At the LDA level, 4L GaS (AbbA/BccB/CbbC/BccB) (stacking order: bottom → top, anions: uppercase) (remark: not checked against measurements) shows a ⟨φ⟩_2 − ⟨φ⟩_1 (layer averages of the electrostatic potential at the atoms, numbered from the lowest layer) of -17.5 mV, a ⟨φ⟩_3 − ⟨φ⟩_2 (layer averages of the electrostatic potential at the atoms, numbered from the lowest layer) of 1.0 mV and a ⟨φ⟩_4 − ⟨φ⟩_3 (layer averages of the electrostatic potential at the atoms, numbered from the lowest layer) of -6.3 mV.